First-principles data

Q: What does r²SCAN give for the (10-10) surface plane of La6Co2Ni in P-31m, #162 (11.9 Å thick)?
A: The density of states N(E) averaged over approximately E_F ± 0.2 eV is 1.075 states/eV per atom.

Task: estimate the HSE06 result for Au2Cu3Al2 in C2/m (remark: doubtful: it includes the strain energy of another functional's geometry).
Answer: formation energy -0.25 eV atom⁻¹